Computed values

## Hf6Zr3N [Cmc21]
r2SCAN results
mean atomic volume: 20.8 Å^3/atom